First-principles data

Compound  Symmetry  Theory  Second-order elastic constant C33 [GPa]  Second-order elastic constant C44 [GPa]  Voigt-Reuss-Hill Poisson ratio ν_VRH
Zr₃WMo₂N₆  R3  GGA-PBEsol  727.7  234.1  0.282